DFT results

Calculations on the etch step (*O)3Si(OH) + HCl(g) → (*O)2SiCl(OH) + *OH (HCl breaking the Si-O back bond) on α-quartz SiO2(10-10) with 7.6 vicinal silanols per nm² (1.31 nm² cell) with r²SCAN+rVV10 (remark: not checked against measurements) yield an adsorption energy ΔE_ads of the unreacted species (more negative = more strongly bound) of -0.41 eV, a reaction energy ΔE_r (product relative to isolated reactants) of 0.98 eV and a relative energy of the product at the best site found (separated reactants as zero) of 0.32 eV. Calculations on a bilayer of H-WSeTe (Se-W-Te from the bottom) on H-WSeTe (Te-W-Se from the bottom) sliding from AbA BcB to AbA CaC stacking (sites lettered from the bottom, anions in capitals) with LDA (remark: not checked against measurements) yield an a (constrained to the monolayer lattice constant a_ML) of 3.363 Å, a change in the electrostatic potential rise from the vacuum below to the vacuum above of 184.3 mV, a switchable P_2D (half the absolute change in vertical dipole per area) of 0.816 pC/m, an interlayer sliding barrier of 22.44 meV per unit cell, an E_barrier/A for interlayer sliding of 2.291 meV/Å² and a maximum lateral force per unit area during interlayer sliding of 604 MPa. With r²SCAN ΔSCF, we obtain for Mo on In's site next to interstitial O in bixbyite In2O3 [Ia-3] (charge +1, on the In site with 6 O at 2.13 to 2.23 Å, atom: Mo with 7 O at 1.80 to 2.41 Å, part of the defect) (remark: such values missed their lab check, which had only other elements; less sure, as charge may have moved towards the hole) a Mo 3d XPS chemical shift vs. Mo on the In site (q = +3) of -0.82 eV and a final-state screening term in ΔE_B(Mo 3d) relative to Mo_In(q = +3) of -0.03 eV. With r²SCAN+rVV10, we obtain for Ti(NMe2)4 adsorbed on fluorinated rutile SnO2(110), with 4.7 terminal F and 4.7 bridging F per nm² (coverage 0.78 per nm², intact) (remark: the gap nearly closes, so it's sensitive to the cell and method; at best metastable, as a reacted form is lower in r2SCAN+rVV10) a shortest bond length between an Ti atom of the adsorbate and an F atom of the surface of 2.10 Å, a maximum adsorption-induced Ti–N bond length change of 0.122 Å and a maximum adsorption-induced C–N bond length change of -0.010 Å. With RPBE//rev-vdW-DF2, we obtain for the reaction TaF5* → TaF4* + F* on Si-terminated TaSi2(10-12) precovered with 7.9 Cl per nm² (1.53 nm² cell) (remark: the surface itself rearranges; the layer rearranges into a lower form than its reference; counts from the reactant's rearranged layer; the top may be too high, as its layer is in a higher form than the reactant's; may include a further rebuilding of the surface; the reactant is unbound in this method, so this means little) a barrier height from the adsorbed reactant to the transition state of 2.57 eV. Calculations on the Hf_Al defect in wurtzite aluminum nitride (charge 0, spin 1/2, about Cs symmetry, nucleus: N with 4 Al at 1.87 to 1.90 Å, 3.55 Å from the atom with the most spin) with HSE06 yield a smallest-magnitude principal value of the ¹⁴N hyperfine tensor of 22.8 MHz, a ¹⁴N A-tensor eigenvalue of intermediate magnitude of 22.9 MHz, a largest-magnitude principal component of the nitrogen-14 hyperfine interaction of 27.9 MHz and a core-polarization contribution to the ¹⁴N isotropic hyperfine coupling constant of -1.12 MHz. Calculations on the reaction Fe* + CH3CN(g) → Fe(CH3CN)* at a top Fe atom (originally bonded to 5 Cl) on FeCl2(10-14) (1.50 nm² cell) with HSE06-D3(BJ)//r²SCAN+rVV10 (remark: not checked against measurements) yield an energy of reaction for ligand uptake of -0.78 eV. With rev-vdW-DF2, we obtain for Si2H6 adsorbed on Si-terminated MnP-type RhSi(011) (axes b < a < c) precovered with 4.4 CH2CHCH2 per nm² (1.58 nm² cell) (remark: this method missed its lab check on clean surfaces; an adsorbed state may be short-lived; it binds differently on the clean surface) a ΔE_ads relative to the clean surface (positive = weaker adsorption) of 0.50 eV. With ωB97M-V//ωB97X-D3(BJ), we obtain for gaseous YCpH (name: (cyclopentadienyl)hydridoyttrium) (remark: not checked against measurements) an adiabatic electron affinity of 0.63 eV. With r2SCAN, we obtain for copper dialuminide [I4/mcm] (C16 structure, in shear on (011) along [11-1], other stresses relaxed) a change in volume when sheared to 1.4% strain of 0.0 %, a change in volume when sheared to 3.5% strain of 0.1 %, a change in volume when sheared to 5.2% strain of 0.1 %, a change in volume when sheared to 6.1% strain of 0.2 %, a change in volume when sheared to 7% strain of 0.3 % and a change in volume when sheared to 10.5% strain of 0.7 %. Calculations on the reaction Ta(N(CH3)2)2* → Ta(N(CH3)2)* + N(CH3)2* on Al-terminated Al3Ta(110) precovered with 17.2 Al per nm² (1.4 nm² cell) with rev-vdW-DF2 (remark: a lower path, on which other bonds change too, may exist) yield a r(Ta···N) of the scissile bond in the transition structure of 3.27 Å, a rigid-slab imaginary frequency at the first-order saddle point, given as a positive number of 34 cm^-1, a Bader charge on the adsorbate in the transition state (net) of -0.95 e and a ZPE correction to E_a,fwd of -0.04 eV. With PBEsol on HSE06 geometries, we obtain for Fe on Ga's site in beta-Ga2O3 [C2/m] (charge -1, spin 2, on the Ga site with 6 O at a mean 2.00 Å, about Cs symmetry, nucleus: O with 3 Ga at 1.84 to 2.04 Å and 1 Fe at 2.10 Å, 2.1 Å from the atom with the most spin, mean of 3 alike) (remark: the sign means little, as η is near 1) a ¹⁷O C_Q of 2.93 MHz. With PBEsol, we obtain for (Mg, Hf)-codoped w-GaN with Mg on 16.7% and Hf on 16.7% of cation sites ((0001) film at -2% biaxial strain, one quasi-random Ga32Mg8Hf8N48 cell, lowest unconstrained path found for polarization reversal in 48 formula units) (remark: not checked against measurements) a polarization switching barrier of 81.5 meV per formula unit. With r2SCAN, we obtain for interstitial F in amorphous In-Ga-Zn oxide (In:Ga:Zn = 1:1:4) (Fermi level at the conduction band minimum, against ½F2) (remark: a learned potential made the glass; not checked against measurements) a standard deviation of the site-dependent formation energy for the charge state q = -1 of 0.22 eV. Calculations on the gas-phase dissociative electron attachment e⁻ + ZrPh(OMe)3 → ZrPh(OMe)2 + OCH3⁻ with ωB97M-V//ωB97X-D3(BJ) (remark: not checked against measurements) yield a thermochemical onset at 0 K of 3.58 eV. With LAK ΔSCF on r²SCAN geometries, we obtain for an O atom (of a hydroxyl; neighbours Ga at 1.88 Å (which has 4 O), In at 2.11 Å (4 O); H at 1.005 Å; 1.0 Å from the defect) at interstitial H (charge +1; as a hydroxyl; nearest metals Ga at 2.4 Å, Ga at 2.5 Å, In at 2.6 Å, Ga at 2.7 Å and In at 3.0 Å) in amorphous 1:2:1 indium-gallium-zinc oxide (remark: a learned potential made the glass; without the cell's charged background, about 0.2 eV higher per unit of positive charge) an O 1s XPS binding energy shift vs. the mean over O atoms in the defect-free film of 1.66 eV. Calculations on the Ta-F pair (Ta on Cu's site and F on Cu's site) in Cu [Fm-3m] (108-site supercell, 4.18 Å apart, on lattice sites 3.57 Å apart, sharing no host neighbours) with r2SCAN (remark: this method missed its lab check on indium's pairs in Cu and Ag; the interaction reaches far, so further shells and periodic images may matter) yield a pair binding energy (positive when binding is favorable) of -0.041 eV. Calculations on the Au_Ga defect in zinc blende gallium(III) arsenide (charge +1, spin 3/2, about C3v symmetry, nucleus: As with 4 Ga at 2.45 to 2.46 Å, 6.21 Å from the atom with the most spin, mean of 3 alike) with PBEsol on HSE06 geometries (remark: the ground state is unsure; not a gapped ground state in this method) yield a Voronoi spin population of the atom of 0.035 electrons. Calculations on the reaction Ru(dmbd)(CO)3* → Ru(CH3C(CH)C(CH2)CH3)(CO)3* + H* on Ru(10-15) precovered with 1.2 dmbd per nm² (1.69 nm² cell, dmbd: 2,3-dimethylbutadiene) with RPBE//rev-vdW-DF2 (remark: the clean surface was searched harder than the layer; it binds differently on the clean surface) yield a ΔΔE_TS (covered − clean, each vs. gas phase) of 1.27 eV. With r²SCAN + Landauer transport, we obtain for magnesium at the Σ5 [001](310) symmetrical tilt grain boundary in fcc rhodium (substituting for Rh, 4.38 solute atoms per nm²) (remark: this method missed its lab check on pure metals' clean boundaries; the solute changed the boundary's structure; may not be converged) a ΔRA relative to the clean boundary of 0.023 fΩ m², an ASR (area-specific resistance) of 0.547 fΩ m², a mean electron reflection probability of 56.4 % and an areal Landauer conductance of 1.031 ×10¹⁵ S/m². Calculations on the gas-phase dissociation Zr(NMe2)3(OSiH3)⁺ → Zr(NMe2)2(OSiH3) + NMe2⁺ (rearranged) with ωB97M-V//ωB97X-D3(BJ) (remark: not checked against measurements) yield an E_diss at 0 K of 2.47 eV. With r²SCAN+rVV10, we obtain for GaCl3 adsorbed on Si(111)-(1×1)-H with monolayer H termination of the top Si atoms (coverage 0.87 per nm², intact) a net Bader charge of the adsorbate of -0.11 e and an adsorption-induced change in vacuum level, ΔE_vac of 0.77 eV. With HSE06, we obtain for the Mn_i defect in diamond-cubic germanium (at the measured lattice, charge +2, spin 5/2, about Td symmetry, nucleus: Ge with 4 Ge at 2.45 to 2.52 Å and 1 Mn at 2.58 Å, 2.58 Å from the atom with the most spin, mean of 4 alike) a Voronoi spin population of the atom of 0.033 electrons, a s-orbital spin population in the atom's PAW sphere of -0.001 electrons, a p contribution to the site's PAW-sphere spin magnetisation of 0.009 electrons and an atomic d spin population ρ_d (PAW sphere) of 0.004 electrons. Calculations on H3PO4-induced splitting of Sn(OH)-OSnOH (SnO model cluster) at its Sn–O bond under aqueous conditions (3 further explicit waters, etchant at 1 mol/L, a path on which the metal first binds the new group) with r²SCAN-D4/SMD//B3LYP-D4 (remark: this method missed its lab check; the change with temperature is unreliable; rough, as its top isn't a saddle; the metal has fewer neighbors than in many solids, so may react far more easily than its film; the metal may hold too few waters; ωB97M-V's barriers on metals are below measured ones; forms with a further bridge, which can be much lower, were left out) yield a common logarithm of the transition-state theory (TST) rate per bond per second in 1 molar etchant at 80 °C of 9.3 and a common logarithm of the transition-state theory (TST) rate per bond per second in 1 molar etchant at 160 °C of 9.7.